Computed values

According to r²SCAN, the rubidium neodymium oxide RbNdO2 (space group R-3m) (remark: 4f moments left out) has a net magnetic moment of 0.00 μB per atom.